First-principles data

- CsK₃H₄O₄ in P1, no. 1: r2SCAN meta-GGA mean electron mass 0.44 electron masses
- Al₂Ga₃N₃O₃ in Pmm2, no. 25: DFT-LDA mean electron mass 0.29 electron masses
- In2Al5P7 in R3m: GAM mean electron mass 0.40 electron masses
- CsRbCdCa2O4 in Cm: r2SCAN meta-GGA mean electron mass 0.38 electron masses
- LuTaN₂O in Ima2, no. 46: DFT (PBEsol) mean electron mass 0.46 electron masses
- AlSiO₃ in P3̄1m, no. 162: PBEsol+D3(BJ) mean electron mass 1.18 electron masses
- CsLiNiF₆ in P312, no. 149: r2SCAN meta-GGA (remark: doubtful) mean electron mass 5.22 electron masses
- ordered SrS₀.₂₅Se₀.₇₅ in P4/mmm, no. 123: r2SCAN meta-GGA (remark: doubtful) mean electron mass 0.40 electron masses
- YZnSbO in P4/nmm, no. 129: r2SCAN meta-GGA mean electron mass 0.89 electron masses
- In₂GaAl₂As₅ in R3m, no. 160: r2SCAN meta-GGA mean electron mass 0.06 electron masses
- Mg₂HgZnS₄ in P3m1, no. 156: DFT-LDA mean electron mass 0.17 electron masses
- PbLaAgSeTe₂ in Cmcm, no. 63: r2SCAN meta-GGA mean electron mass 0.29 electron masses
- Ca₂AlVO₆ in Fm3̄m, no. 225: DFT (PBEsol) (remark: doubtful) mean electron mass 1.13 electron masses
- CaZnCl4 in I41/a: r2SCAN meta-GGA mean electron mass 0.44 electron masses
- Mg₂Zn₃S₂Te₃ in Imm2, no. 44: r2SCAN+D3(BJ)-ATM mean electron mass 0.18 electron masses
- In3Ga3Sb2AsP3 in Cm: HSE06 hybrid DFT mean electron mass 0.08 electron masses
- ordered Mg₀.₅Hg₀.₅S in R3m, no. 160: DFT (PBEsol) mean electron mass 0.10 electron masses
- In2Al2P3Sb in R3m: mBEEF mean electron mass 0.13 electron masses
- AgCuMgSiSe4 in I-4: SCAN+rVV10 mean electron mass 0.15 electron masses
- Sn₃S₄Se₂ in C2/m, no. 12: HSE06+D3(BJ) (remark: doubtful) mean electron mass 0.35 electron masses
- NaAsTe2 in R3m: PBEsol+D3(BJ) mean electron mass 0.11 electron masses
- Ag₂CdGeSeS₃ in Cm, no. 8: DFT (PBEsol) (remark: doubtful: the gap is so narrow that the bands may be inverted) mean electron mass 0.07 electron masses
- Sr₂ZnS₂F₂ in P4̄m2, no. 115: r2SCAN meta-GGA mean electron mass 0.35 electron masses
- Cd3SnSe4 in I-42m: DFT (PBEsol) mean electron mass 0.30 electron masses